Computed values

With MACE-MPA-0 (machine-learned potential), we obtain for B<sub>2</sub>NSb (space group R3m) (remark: doubtful: it relaxed to a cell whose proportions differ from the given one's by over 8%) a lowest zone-center optical phonon frequency (negative if imaginary) of 161.9 cm^-1.

With TPSS, we obtain for Hf<sub>2</sub>VN<sub>3</sub> (space group P2<sub>1</sub>/m) a N(E) within ~0.4 eV of E<sub>F</sub> of 0.375 states/eV per atom, a degree of spin polarisation around E<sub>F</sub> of 13.52 % and a largest local magnetic moment (spin contribution) of 1.283 μ_B.